First-principles data

- low-density amorphous InGaZnO4 (4.75 g/cm³), O atom (bonded to 1 Ga and 2 Zn; 2.68 Å from the defect) at an O vacancy holding one H (charge -1; as H on metal; the missing O was bonded to 3 In; nearest metals In at 1.6 Å, In at 1.9 Å, In at 2.1 Å, Zn at 3.0 Å and Zn at 3.3 Å): HSE06 on r2SCAN geometries (remark: such values missed their lab check; a learned potential made the glass; it may ionize in a larger cell; metals trap two of the electrons, and in HSE06 such forms are almost never as stable as charge +1; the sign means little, as η is near 1) quadrupole coupling C_Q of ¹⁷O 4.78 MHz